Calculated properties

Compound & Symmetry & System & Functional & Remark & Result \\
\hline
hydroxylated monoclinic HfO$_2$($\bar{1}$11) slab carrying 2.3 terminal OH groups, 2.3 bridging OH groups and 2.3 H$_2$O molecules per square nanometer of surface & - & surface O atom (bonded to 2 H and Hf; donating an H bond to Cl; 0.2 Å above the adsorbate-free surface's top heavy atom; one of 2 alike) beside reacted SiCl4 (split into Cl3Si (on Hf and O) and Cl (with no bond to the surface)), adsorption density 0.76 nm⁻² & HSE06 ΔSCF on r2SCAN+rVV10 geometries & its lab check passed, but had no case like this; other products may be lower & binding energy E$_b$ of the oxygen 1s level with respect to the vacuum level of the surface without adsorbates (calibrated to one measured line) 537.88 eV; O 1s chemical shift referenced to the substrate's own O 1s line 3.15 eV \\
initially bare Rh(111), after adsorbing 1.3 N per nm² & - & 0.75 nm² cell & RPBE//r2SCAN+rVV10 & its electronic state is in doubt; r2SCAN+rVV10 missed its lab check on level shifts; r2SCAN+rVV10's magnetism here may be an artefact & surface work function 5.09 eV; shift in work function (ΔΦ) caused by the surface modification 0.11 eV \\
amorphous 1:1:4 indium-gallium-zinc oxide & - & Zn atom (bonded to 4 O; 3.56 Å from the defect) at an O vacancy with one H 3.4 Å away (charge -1; as H on metal; the missing O was bonded to 1 Ga and 2 Zn; the metals nearest to the vacant site are Zn at 1.6 Å, Zn at 1.7 Å, Zn at 2.1 Å, Zn at 2.2 Å and Zn at 3.3 Å) & LAK on r2SCAN geometries & such values missed their lab check; a learned potential made the glass; it may ionize in a larger cell; metals trap two of the electrons, and in HSE06 such forms are almost never as stable as charge +1; includes a lasting rearrangement of the glass & ⁶⁷Zn NQCC (C_Q) 14.2 MHz \\
aqueous-phase oxidation by H$_2$O$_2$ of the Si-H bond in silicon modeled as a Si(SiH$_3$)$_3$-H cluster & - & no further explicit waters, etchant at 1 mol/L, one-step oxidation & ωB97M-V/SMD//B3LYP-D4 & this method missed its lab check; a closed shell was kept, though an open one is lower; B3LYP-D4 and ωB97M-V disagree, so the saddle may be misplaced; probably too high, as this functional overestimates saddles with a long O-O bond & Gibbs free energy barrier at 25 °C (largest rise from the reactants or any preceding minimum) 185.0 kJ mol⁻¹; log10(k$_{Eyring}$/s⁻¹) per bond at 25 °C with 1 mol/L etchant -19.6; per-bond log_10(k$_{TST}$/L mol⁻¹ s⁻¹) at 25 °C in the dilute limit -19.6 \\
bare GaAs(110) & - & I atom (bonded to Ga of the surface) of reacted SiH2I2 (split into H2ISi (on As) and I (on Ga)), coverage 0.74 per nm² & PBEsol ΔSCF on r2SCAN+rVV10 geometries & its lab check passed, but had no case like this; other products may be lower & binding energy E$_b$ of the iodine 3d5/2 level with respect to the vacuum level of the surface without adsorbates (calibrated to one measured line) 623.94 eV \\
4H-SiC & - & substitutional sulfur impurity at the carbon site neighboring a substitutional vanadium impurity at the silicon site, 4H polytype, charge 0, spin 3/2, on the quasi-cubic site of C and the quasi-cubic site of Si, about Cs symmetry, nucleus: V with 4 C at 2.02 to 2.49 Å and 1 S at 2.30 Å, part of the defect and with the most spin & DD-PBE0 on HSE06 geometries & transition-metal guests' couplings missed their lab check; the orbital term is left out, and may be large & isotropic ⁵¹V hyperfine coupling constant -68.2 MHz; vanadium-51 axial hyperfine parameter b (with A∥ = a + 2b) -7.42 MHz \\
amorphous In-Ga mixed oxide with a molar In-to-Ga ratio of 2:1 & - & Ga atom (bonded to 4 O and 1 H; to 5 O without the defect; 1.77 Å from the defect) at an O vacancy holding two H (charge +2; as one H on metal and a hydroxyl; the missing O was bonded to 1 In and 2 Ga; nearest metals Ga at 1.8 Å, Ga at 2.0 Å, In at 2.6 Å, In at 3.3 Å and In at 3.3 Å) & LAK on r2SCAN geometries & such values missed their lab check; a learned potential made the glass; includes a lasting rearrangement of the glass & nuclear quadrupole coupling constant C_Q of ⁷¹Ga 12.4 MHz \\
the reaction Si2H6* → 2 SiH3* on Ir(111) precovered with 2.5 Me-amd per nm² & - & 1.61 nm² cell, Me-amd: N,N'-dimethylacetamidinate & harmonic transition-state theory on RPBE//rev-vdW-DF2 & it may split as it lands; the path may rise further; only an estimate, as no saddle converged; the reactant is unbound in this method, so this means little & decadic logarithm of the forward rate coefficient in s⁻¹ at 200 °C -2.4; decadic logarithm of the forward rate coefficient in s⁻¹ at 300 °C -0.1; decadic logarithm of the forward rate coefficient in s⁻¹ at 400 °C 1.5 \\
diffusion of the Si vacancy along the coincidence interface of tetragonal MoSi2(110) with TiN(001) & - & surface cell ratio 6:12, misorientation 1.7°, ε1 = 2.7% and ε2 = -3.8% in TiN & RPBE & the same calculation in r2SCAN missed its lab check; an idealized interface & ΔE$_{seg}$ (reference: same defect in bulk MoSi$_2$, negative = segregation favored) -1.32 eV \\
hydroxylated α-Al$_2$O$_3$(0001) slab carrying 15.3 bridging OH groups per square nanometre & - & reaction O-Si(SiCl3)Cl2* + H2O → O-Si(SiCl3)Cl(OH)* + HCl (co-reactant's ligand exchange; following O-H* + Si2Cl6 → O-Si(SiCl3)Cl2* + HCl; the grafted Si is bonded to one O and two OH of the surface; SiCl3 = trichlorosilyl), 1.37 nm² supercell & r2SCAN+rVV10 & - & reaction-induced change in the cell's outward surface dipole, with any gaseous byproduct removed, relative to the surface before the step 0.28 e Å \\
aqueous H$_2$O$_2$ oxidation of the Si–H bond in the SiGe model cluster Si(GeH$_3$)(SiH$_3$)$_2$–H & - & etchant conc. 1 M, 3 added explicit waters, alternate to the lowest path located, single-step oxidation mechanism & ωB97M-V/C-PCM//B3LYP-D4 & this method missed its lab check; probably too high, as this functional overestimates saddles with a long O-O bond & Gibbs free energy barrier at 25 °C (largest rise from the reactants or any preceding minimum) 189.0 kJ mol⁻¹ \\
interstitial H in amorphous In-Ta oxide (In:Ta = 5:1) & - & charge +1, as a hydroxyl whose O is bonded to In at 2.21 Å, In at 2.22 Å, In at 2.34 Å, with the next O 2.0 Å from H & r²SCAN & a learned potential made the glass; this method's wavenumbers just missed their lab check & harmonic vibrational frequency of the O-H stretch 3609 cm^-1; bond length d(O-H) 0.973 Å; Bader charge of H 0.59 e \\
Si2N2O & Cmc21 & C on N's site next to P on Si's site, charge +1, spin 1/2, about C1 symmetry, nucleus: Si with 1 O at 1.62 Å, 2 N at 1.71 to 1.72 Å and 1 C at 1.83 Å, 1.83 Å from the atom with the most spin, mean of 2 alike & DD-PBE0 on HSE06 geometries & - & net spin within the atom's Voronoi cell 0.007 electrons \\
(K,Nb)-substituted perovskite BaTiO$_3$ with 4 K_Ba and 4 Nb_Ti in a 8-f.u. cell & - & a single unstressed quasi-random cell & DFT-LDA & not checked against measurements & relative energy ΔE referenced to 0.5 perovskite BaTiO$_3$ and 0.5 perovskite KNbO$_3$ 53.6 meV per formula unit \\
m-ZrO$_2$ & - & substitutional chlorine impurity at the oxygen site (Cl$_{O}$), 3-fold Zr-coordinated O site, mean distance 2.09 Å, total magnetic moment 0 μB for q = +3 and 1 μB for q = +2, metastable configuration for q = +2 & DD-r2SCAN & it has rearranged away from the named sites; the same atoms are lower as another defect; one charge is never the lowest (negative U); from an extrapolated curve; such values missed their lab check & E$_{rel}$ (q = +3, from the q = +2 geometry) 2.38 eV \\
Ta$_2$C & P$\bar{3}$m1 & iron interstitial (Fe$_{i}$) & PBEsol on r2SCAN geometries & - & local magnetic moment on Fe 0.76 μ_B \\
Sn-doped cubic SrTiO$_3$ (Pm-3m) with 12.5% of the Ti sites substituted (2.1×10²¹ cm⁻³) & - & periodic array of neutral dopants, at the undoped r2SCAN lattice, site symmetry m-3m & r²SCAN & not checked against measurements; forms that distort the whole host were lower & mean radius R$_1$ of the first coordination shell of Sn 2.005 Å; off-site displacement of the tin atom 0.00 Å; average bond length of the replaced host atom before doping 1.953 Å \\
the reaction SiFI2* → SiI2* + F* on Ni/Si-terminated NiSi(010) (axes b < a < c) & - & - & optB88-vdW//rev-vdW-DF2 & not checked against measurements & reaction energy with each species adsorbed separately -0.72 eV \\
coherent Si$_{0.5}$Ge$_{0.5}$/Si(001) heterostructure with Si$_{0.5}$Ge$_{0.5}$ strained to the substrate & - & Ge atom (bonded to 1 Si at 2.40 Å and 2 Ge at 2.44 to 2.58 Å; 2.1 Å from the defect's centre; 6.4 Å into the Si0.5Ge0.5 from the interface) at a Si vacancy (charge 0; 4.9 Å into the Si0.5Ge0.5 from the interface) in a stack & HSE06 ΔSCF & atoms' shifts narrowly missed their lab check; one small model of the interface & E$_B$(Ge 2p, with defect) − E$_B$(Ge 2p, same atom without defect) -0.07 eV \\
vapor-phase ligand metathesis of NiCl$_2$ with Ga(CH$_3$)$_3$ giving Ni(CH$_3$)Cl and Ga(CH$_3$)$_2$Cl & - & - & ωB97X-D3(BJ) & - & Δ$_r$S(298 K, 1 bar) 25.2 J/(mol K); vibrational zero-point term in Δ$_r$H -0.7 kJ mol⁻¹ \\
amorphous 1:2:1 indium-gallium-zinc oxide & - & O atom (bonded to 1 In, 1 Ga and 1 Zn at 1.82 to 2.07 Å), melt-quench model no. 5, without defects & r²SCAN & such values missed their lab check; a learned potential made the glass & nuclear quadrupole coupling constant C_Q of ¹⁷O 5.82 MHz; quadrupole asymmetry parameter η 0.36 \\
am-Ga$_2$O$_3$ & - & Ga atom (bonded to 5 O; to 4 O without the defect; 3.44 Å from the defect) at interstitial H (charge -1; as H on metal; nearest metals Ga at 1.5 Å, Ga at 2.5 Å, Ga at 2.8 Å, Ga at 3.0 Å and Ga at 3.2 Å) & r²SCAN & such values missed their lab check; a learned potential made the glass; usually not the lowest form at this charge; includes a lasting rearrangement of the glass & nuclear quadrupole coupling constant C_Q of ⁷¹Ga 17.5 MHz; quadrupole asymmetry parameter η 0.65 \\
perovskite CaTiO3 with 4 Pb for Ca in 8 formula units & - & one quasi-random cell, stress-free, space group P42mc & r2SCAN+rVV10 & not checked against measurements; functionals give different forms of the perovskite cell; one mode may be slightly unstable & maximum oxygen offset with respect to its site in the ideal structure 0.36 Å \\
Ge & - & gallium-vacancy complex (Ga$_{Ge}$–Va$_{Ge}$), at the measured lattice, charge 0, spin 1/2, about Cs symmetry, nucleus: Ge with 4 Ge at 2.45 to 2.48 Å, 5.91 Å from the atom with the most spin, mean of 2 alike & PBEsol on HSE06 geometries & sensitive to the k-mesh & net spin within the atom's Voronoi cell 0.019 electrons \\